Relaxed structures from a DFT study of CH3 adsorbed on Al-terminated Al3Ta(110) precovered with 17.9 Ta per nm²

They can include metastable forms and reference structures, such as a clean host or a free molecule. Learned potentials proposed many of the starting structures, and made any amorphous part.

A slab (Al66CH3Ta43), relaxed in rev-vdW-DF2 with the first 48 atoms held:
113
Lattice="10.8783 0 0 -2.7196 12.8247 0 0 0 27.5" pbc="T T F"
Al 1.36 2.138 6
Al 4.079 2.138 6
Al 6.799 2.138 6
Al 9.518 2.138 6
Al -1.36 6.412 6
Al 1.36 6.412 6
Al 4.079 6.412 6
Al 6.799 6.412 6
Al -1.36 10.687 6
Al 1.36 10.687 6
Al 4.079 10.687 6
Al 6.799 10.687 6
Al 0 0 7.36
Ta 2.72 0 7.36
Al 5.439 0 7.36
Ta 8.159 0 7.36
Ta 0 4.275 7.36
Al 2.72 4.275 7.36
Ta 5.439 4.275 7.36
Al 8.159 4.275 7.36
Al 0 8.55 7.36
Ta 2.72 8.55 7.36
Al 5.439 8.55 7.36
Ta 8.159 8.55 7.36
Al 1.36 2.138 8.72
Al 4.079 2.138 8.72
Al 6.799 2.138 8.72
Al 9.518 2.138 8.72
Al -1.36 6.412 8.72
Al 1.36 6.412 8.72
Al 4.079 6.412 8.72
Al 6.799 6.412 8.72
Al -1.36 10.687 8.72
Al 1.36 10.687 8.72
Al 4.079 10.687 8.72
Al 6.799 10.687 8.72
Ta 0 0 10.079
Al 2.72 0 10.079
Ta 5.439 0 10.079
Al 8.159 0 10.079
Al 0 4.275 10.079
Ta 2.72 4.275 10.079
Al 5.439 4.275 10.079
Ta 8.159 4.275 10.079
Ta 0 8.55 10.079
Al 2.72 8.55 10.079
Ta 5.439 8.55 10.079
Al 8.159 8.55 10.079
Al -1.359 6.41 11.443
Al 1.358 6.419 11.432
Al 4.074 6.411 11.44
Al 6.794 6.405 11.449
Al -1.359 10.682 11.427
Al 1.36 10.688 11.443
Al 6.802 10.693 11.436
Al 1.362 2.138 11.528
Al 4.069 2.13 11.461
Al 6.798 2.138 11.458
Al 9.532 2.147 11.468
Al 4.082 10.695 11.451
Al 0.016 0.04 12.786
Al 5.437 0.013 12.798
Ta 8.177 0.009 12.806
Ta 0.005 4.31 12.8
Al 2.705 4.254 12.774
Ta 5.419 4.264 12.822
Al 8.161 4.262 12.79
Al -0.001 8.549 12.768
Al 5.437 8.548 12.777
Ta 8.15 8.539 12.771
Ta 2.725 8.565 12.781
Ta -0.002 12.783 12.785
Al 3.986 2.116 14.205
Al 6.794 2.139 14.222
Al 9.6 2.162 14.24
Al 6.784 6.405 14.213
Al 9.478 6.45 14.18
Al 1.376 6.475 14.167
Al 4.109 6.453 14.177
Al -1.381 10.624 14.157
Al 1.399 10.649 14.182
Al 6.762 10.647 14.165
Al 4.076 10.694 14.222
Al 1.347 2.141 15.18
Ta 5.467 0.022 15.529
Ta 8.104 4.271 15.491
Ta 2.751 4.428 15.463
Ta 5.436 8.55 15.491
Ta 0 8.553 15.495
Ta 8.114 12.665 15.485
Ta -0.027 4.496 15.634
Ta -0.002 12.603 15.603
Ta 8.136 0.015 15.673
Ta 5.445 4.217 15.732
Ta 2.75 8.53 15.688
Ta 8.128 8.568 15.657
Ta 3.697 2.16 16.93
Ta 9.867 2.128 17.034
Ta 6.919 2.152 17.048
Ta 6.82 6.392 17.037
Ta 4.051 10.733 17.05
Ta 6.806 10.688 17.04
Ta 4.064 6.382 17.053
Ta -1.372 6.529 17.069
Ta 1.365 6.568 17.144
Ta -1.366 10.531 17.141
Ta 1.365 10.618 17.063
Ta 1.368 0.773 17.724
Ta 1.364 3.516 17.727
C 8.28 2.245 18.854
H 9.341 2.235 19.228
H 7.871 3.184 19.276
H 7.823 1.377 19.372

A slab (Al66CH3Ta43), relaxed in rev-vdW-DF2 with the first 48 atoms held:
113
Lattice="10.8783 0 0 -2.7196 12.8247 0 0 0 27.5" pbc="T T F"
Al 1.36 2.138 6
Al 4.079 2.138 6
Al 6.799 2.138 6
Al 9.518 2.138 6
Al -1.36 6.412 6
Al 1.36 6.412 6
Al 4.079 6.412 6
Al 6.799 6.412 6
Al -1.36 10.687 6
Al 1.36 10.687 6
Al 4.079 10.687 6
Al 6.799 10.687 6
Al 0 0 7.36
Ta 2.72 0 7.36
Al 5.439 0 7.36
Ta 8.159 0 7.36
Ta 0 4.275 7.36
Al 2.72 4.275 7.36
Ta 5.439 4.275 7.36
Al 8.159 4.275 7.36
Al 0 8.55 7.36
Ta 2.72 8.55 7.36
Al 5.439 8.55 7.36
Ta 8.159 8.55 7.36
Al 1.36 2.138 8.72
Al 4.079 2.138 8.72
Al 6.799 2.138 8.72
Al 9.518 2.138 8.72
Al -1.36 6.412 8.72
Al 1.36 6.412 8.72
Al 4.079 6.412 8.72
Al 6.799 6.412 8.72
Al -1.36 10.687 8.72
Al 1.36 10.687 8.72
Al 4.079 10.687 8.72
Al 6.799 10.687 8.72
Ta 0 0 10.079
Al 2.72 0 10.079
Ta 5.439 0 10.079
Al 8.159 0 10.079
Al 0 4.275 10.079
Ta 2.72 4.275 10.079
Al 5.439 4.275 10.079
Ta 8.159 4.275 10.079
Ta 0 8.55 10.079
Al 2.72 8.55 10.079
Ta 5.439 8.55 10.079
Al 8.159 8.55 10.079
Al 1.36 6.422 11.428
Al 4.078 6.409 11.441
Al 9.516 6.415 11.444
Al -1.357 10.677 11.434
Al 1.358 10.688 11.446
Al 6.803 10.686 11.442
Al 1.358 2.138 11.529
Al 4.065 2.13 11.46
Al 6.798 2.138 11.452
Al 9.527 2.145 11.45
Al 6.795 6.406 11.458
Al 4.084 10.693 11.453
Al 0.012 0.013 12.759
Al 5.434 0.008 12.793
Ta 8.177 0.011 12.816
Al 2.701 4.249 12.789
Ta -0.003 4.319 12.759
Ta 5.422 4.266 12.811
Al 8.161 4.266 12.799
Al 0.001 8.547 12.777
Al 5.441 8.548 12.786
Ta 8.153 8.533 12.791
Ta 2.729 8.562 12.78
Ta -0.009 12.787 12.796
Al 3.995 2.118 14.19
Al 6.797 2.139 14.202
Al 9.627 2.158 14.181
Al 4.119 6.449 14.18
Al 6.797 6.404 14.242
Al 1.391 6.472 14.168
Al 9.478 6.453 14.189
Al -1.377 10.616 14.178
Al 1.398 10.646 14.186
Al 6.772 10.639 14.181
Al 4.093 10.694 14.226
Al 1.389 2.125 15.222
Ta 8.12 12.684 15.435
Ta 5.482 0.021 15.51
Ta 8.116 4.224 15.529
Ta 2.774 4.421 15.496
Ta -0.007 4.459 15.55
Ta 0.004 8.537 15.509
Ta 5.446 8.556 15.507
Ta 0.016 12.602 15.629
Ta 8.147 0.082 15.704
Ta 5.462 4.224 15.718
Ta 2.752 8.533 15.678
Ta 8.136 8.558 15.715
Ta 3.793 2.13 16.949
Ta 9.902 2.122 16.937
Ta 6.726 2.096 17.033
Ta 4.082 10.715 17.045
Ta -1.35 6.395 17.07
Ta 4.081 6.411 17.051
Ta 6.839 6.389 17.063
Ta 1.364 6.515 17.138
Ta -1.359 10.575 17.143
Ta 1.394 10.606 17.072
Ta 6.85 10.785 17.056
Ta 1.311 0.739 17.747
Ta 1.321 3.541 17.746
C 2.729 2.132 19.103
H 3.876 2.109 19.103
H 2.479 1.253 19.747
H 2.522 3.018 19.752

A slab (Al66CH3Ta43), relaxed in rev-vdW-DF2 with the first 48 atoms held:
113
Lattice="10.8783 0 0 -2.7196 12.8247 0 0 0 27.5" pbc="T T F"
Al 1.36 2.138 6
Al 4.079 2.138 6
Al 6.799 2.138 6
Al 9.518 2.138 6
Al -1.36 6.412 6
Al 1.36 6.412 6
Al 4.079 6.412 6
Al 6.799 6.412 6
Al -1.36 10.687 6
Al 1.36 10.687 6
Al 4.079 10.687 6
Al 6.799 10.687 6
Al 0 0 7.36
Ta 2.72 0 7.36
Al 5.439 0 7.36
Ta 8.159 0 7.36
Ta 0 4.275 7.36
Al 2.72 4.275 7.36
Ta 5.439 4.275 7.36
Al 8.159 4.275 7.36
Al 0 8.55 7.36
Ta 2.72 8.55 7.36
Al 5.439 8.55 7.36
Ta 8.159 8.55 7.36
Al 1.36 2.138 8.72
Al 4.079 2.138 8.72
Al 6.799 2.138 8.72
Al 9.518 2.138 8.72
Al -1.36 6.412 8.72
Al 1.36 6.412 8.72
Al 4.079 6.412 8.72
Al 6.799 6.412 8.72
Al -1.36 10.687 8.72
Al 1.36 10.687 8.72
Al 4.079 10.687 8.72
Al 6.799 10.687 8.72
Ta 0 0 10.079
Al 2.72 0 10.079
Ta 5.439 0 10.079
Al 8.159 0 10.079
Al 0 4.275 10.079
Ta 2.72 4.275 10.079
Al 5.439 4.275 10.079
Ta 8.159 4.275 10.079
Ta 0 8.55 10.079
Al 2.72 8.55 10.079
Ta 5.439 8.55 10.079
Al 8.159 8.55 10.079
Al -1.358 6.412 11.444
Al 1.359 6.423 11.429
Al 4.077 6.412 11.438
Al -1.36 10.677 11.43
Al 1.358 10.688 11.447
Al 6.801 10.688 11.443
Al 1.359 2.137 11.528
Al 4.069 2.128 11.454
Al 6.799 2.137 11.452
Al 9.53 2.146 11.456
Al 6.796 6.405 11.454
Al 4.083 10.696 11.458
Al 0.012 0.014 12.771
Al 5.433 0.004 12.8
Ta 8.177 0.013 12.819
Ta 0.011 4.314 12.784
Al 2.71 4.254 12.768
Ta 5.423 4.264 12.808
Al 8.165 4.266 12.8
Ta 8.15 8.533 12.783
Al 0 8.553 12.773
Ta 2.728 8.568 12.783
Al 5.439 8.554 12.785
Ta -0.01 12.784 12.782
Al 3.982 2.115 14.187
Al 6.795 2.14 14.199
Al 9.613 2.163 14.191
Al 6.79 6.394 14.231
Al 9.477 6.448 14.184
Al 1.384 6.48 14.16
Al 4.115 6.453 14.171
Al -1.383 10.622 14.167
Al 1.394 10.646 14.195
Al 6.754 10.646 14.19
Al 4.09 10.701 14.244
Al 1.357 2.139 15.152
Ta 5.477 0.048 15.52
Ta 8.111 4.234 15.526
Ta 2.761 4.421 15.451
Ta -0.009 8.542 15.506
Ta 5.446 8.535 15.505
Ta 8.114 12.677 15.459
Ta -0.008 4.498 15.598
Ta 0.003 12.609 15.601
Ta 8.145 0.096 15.722
Ta 5.447 4.204 15.708
Ta 2.749 8.535 15.681
Ta 8.124 8.556 15.685
Ta 9.896 2.12 16.937
Ta 3.698 2.162 16.933
Ta 6.789 2.152 17.039
Ta 4.067 6.361 17.042
Ta 6.816 10.72 17.038
Ta 6.826 6.347 17.058
Ta -1.367 6.491 17.073
Ta 1.368 6.544 17.131
Ta -1.347 10.539 17.119
Ta 1.404 10.62 17.103
Ta 4.034 10.732 17.078
Ta 1.364 0.77 17.714
Ta 1.349 3.507 17.714
C 2.828 10.776 19.052
H 1.754 10.636 19.359
H 3.107 11.734 19.522
H 3.343 9.953 19.581

A slab (Al66CH3Ta43), relaxed in rev-vdW-DF2 with the first 48 atoms held:
113
Lattice="10.8783 0 0 -2.7196 12.8247 0 0 0 27.5" pbc="T T F"
Al 1.36 2.138 6
Al 4.079 2.138 6
Al 6.799 2.138 6
Al 9.518 2.138 6
Al -1.36 6.412 6
Al 1.36 6.412 6
Al 4.079 6.412 6
Al 6.799 6.412 6
Al -1.36 10.687 6
Al 1.36 10.687 6
Al 4.079 10.687 6
Al 6.799 10.687 6
Al 0 0 7.36
Ta 2.72 0 7.36
Al 5.439 0 7.36
Ta 8.159 0 7.36
Ta 0 4.275 7.36
Al 2.72 4.275 7.36
Ta 5.439 4.275 7.36
Al 8.159 4.275 7.36
Al 0 8.55 7.36
Ta 2.72 8.55 7.36
Al 5.439 8.55 7.36
Ta 8.159 8.55 7.36
Al 1.36 2.138 8.72
Al 4.079 2.138 8.72
Al 6.799 2.138 8.72
Al 9.518 2.138 8.72
Al -1.36 6.412 8.72
Al 1.36 6.412 8.72
Al 4.079 6.412 8.72
Al 6.799 6.412 8.72
Al -1.36 10.687 8.72
Al 1.36 10.687 8.72
Al 4.079 10.687 8.72
Al 6.799 10.687 8.72
Ta 0 0 10.079
Al 2.72 0 10.079
Ta 5.439 0 10.079
Al 8.159 0 10.079
Al 0 4.275 10.079
Ta 2.72 4.275 10.079
Al 5.439 4.275 10.079
Ta 8.159 4.275 10.079
Ta 0 8.55 10.079
Al 2.72 8.55 10.079
Ta 5.439 8.55 10.079
Al 8.159 8.55 10.079
Al -1.357 6.411 11.447
Al 1.359 6.421 11.433
Al 4.078 6.411 11.442
Al -1.36 10.676 11.427
Al 1.358 10.688 11.442
Al 6.801 10.687 11.436
Al 1.361 2.14 11.529
Al 4.068 2.131 11.456
Al 6.8 2.138 11.451
Al 9.531 2.148 11.457
Al 6.796 6.404 11.457
Al 4.082 10.695 11.454
Al 0.011 0.021 12.769
Al 5.432 0.012 12.796
Ta 8.177 0.012 12.808
Ta 0.012 4.314 12.794
Al 2.71 4.264 12.784
Ta 5.424 4.262 12.815
Al 8.167 4.27 12.797
Al 0 8.547 12.773
Al 5.439 8.543 12.783
Ta 8.149 8.532 12.781
Ta 2.728 8.567 12.779
Ta -0.011 12.784 12.78
Al 3.974 2.117 14.19
Al 6.8 2.137 14.196
Al 9.609 2.162 14.192
Al 6.78 6.394 14.243
Al 9.475 6.446 14.192
Al 1.376 6.482 14.176
Al 4.116 6.455 14.189
Al -1.389 10.618 14.155
Al 6.758 10.644 14.166
Al 1.395 10.652 14.177
Al 4.083 10.711 14.228
Al 1.349 2.138 15.153
Ta 5.473 0.053 15.52
Ta 8.115 4.233 15.518
Ta 2.749 4.43 15.487
Ta -0.01 8.551 15.508
Ta 5.439 8.565 15.503
Ta 8.105 12.667 15.452
Ta -0.017 4.498 15.621
Ta -0.003 12.601 15.588
Ta 8.141 0.067 15.708
Ta 5.445 4.174 15.713
Ta 2.749 8.555 15.664
Ta 8.119 8.564 15.682
Ta 3.681 2.137 16.936
Ta 9.886 2.097 16.935
Ta 6.803 2.134 17.037
Ta 6.836 6.321 17.041
Ta 6.8 10.717 17.045
Ta 4.084 6.426 17.062
Ta -1.35 6.519 17.066
Ta -1.37 10.534 17.137
Ta 1.365 10.632 17.057
Ta 4.042 10.787 17.052
Ta 1.413 6.584 17.168
Ta 1.354 0.739 17.71
Ta 1.326 3.462 17.721
C 2.912 6.584 19.074
H 1.866 6.831 19.402
H 3.494 7.442 19.464
H 3.183 5.692 19.666

A slab (Al66CH3Ta43), relaxed in rev-vdW-DF2 with the first 48 atoms held:
113
Lattice="10.8783 0 0 -2.7196 12.8247 0 0 0 27.5" pbc="T T F"
Al 1.36 2.138 6
Al 4.079 2.138 6
Al 6.799 2.138 6
Al 9.518 2.138 6
Al -1.36 6.412 6
Al 1.36 6.412 6
Al 4.079 6.412 6
Al 6.799 6.412 6
Al -1.36 10.687 6
Al 1.36 10.687 6
Al 4.079 10.687 6
Al 6.799 10.687 6
Al 0 0 7.36
Ta 2.72 0 7.36
Al 5.439 0 7.36
Ta 8.159 0 7.36
Ta 0 4.275 7.36
Al 2.72 4.275 7.36
Ta 5.439 4.275 7.36
Al 8.159 4.275 7.36
Al 0 8.55 7.36
Ta 2.72 8.55 7.36
Al 5.439 8.55 7.36
Ta 8.159 8.55 7.36
Al 1.36 2.138 8.72
Al 4.079 2.138 8.72
Al 6.799 2.138 8.72
Al 9.518 2.138 8.72
Al -1.36 6.412 8.72
Al 1.36 6.412 8.72
Al 4.079 6.412 8.72
Al 6.799 6.412 8.72
Al -1.36 10.687 8.72
Al 1.36 10.687 8.72
Al 4.079 10.687 8.72
Al 6.799 10.687 8.72
Ta 0 0 10.079
Al 2.72 0 10.079
Ta 5.439 0 10.079
Al 8.159 0 10.079
Al 0 4.275 10.079
Ta 2.72 4.275 10.079
Al 5.439 4.275 10.079
Ta 8.159 4.275 10.079
Ta 0 8.55 10.079
Al 2.72 8.55 10.079
Ta 5.439 8.55 10.079
Al 8.159 8.55 10.079
Al -1.358 6.41 11.449
Al 1.36 6.421 11.434
Al 4.077 6.412 11.441
Al -1.36 10.676 11.424
Al 1.359 10.687 11.441
Al 6.8 10.688 11.439
Al 1.36 2.143 11.527
Al 4.069 2.132 11.455
Al 6.799 2.137 11.454
Al 9.529 2.147 11.456
Al 6.796 6.404 11.457
Al 4.083 10.694 11.457
Al 0.012 0.023 12.765
Al 5.432 0.009 12.799
Ta 8.177 0.009 12.814
Ta 0.01 4.313 12.788
Al 2.709 4.264 12.781
Ta 5.424 4.265 12.816
Al 8.166 4.269 12.802
Al 0.001 8.542 12.771
Al 5.439 8.544 12.782
Ta 8.152 8.533 12.784
Ta 2.727 8.567 12.786
Ta -0.01 12.79 12.768
Al -1.386 10.622 14.148
Al 3.985 2.122 14.186
Al 6.797 2.135 14.204
Al 9.608 2.158 14.193
Al 6.793 6.398 14.241
Al 9.472 6.442 14.202
Al 1.377 6.476 14.182
Al 4.109 6.458 14.185
Al 1.397 10.646 14.176
Al 6.757 10.643 14.172
Al 4.082 10.702 14.238
Al 1.361 2.135 15.137
Ta 8.113 12.671 15.447
Ta 5.483 0.041 15.525
Ta 8.102 4.225 15.525
Ta 2.759 4.43 15.479
Ta -0.014 8.557 15.495
Ta 5.428 8.555 15.499
Ta -0.015 4.472 15.613
Ta 0.011 12.612 15.561
Ta 8.144 0.073 15.72
Ta 5.445 4.2 15.717
Ta 2.732 8.539 15.693
Ta 8.126 8.571 15.68
Ta 3.708 2.126 16.927
Ta 9.901 2.093 16.94
Ta 6.787 2.124 17.045
Ta 4.072 6.435 17.042
Ta 6.809 6.354 17.042
Ta 6.803 10.718 17.047
Ta -1.355 6.465 17.097
Ta -1.362 10.576 17.117
Ta 1.371 10.673 17.06
Ta 4.059 10.727 17.064
Ta 1.317 6.525 17.171
Ta 1.377 0.734 17.702
Ta 1.365 3.458 17.715
C -0.162 6.708 19.085
H 0.917 6.781 19.399
H -0.594 7.653 19.46
H -0.555 5.879 19.702
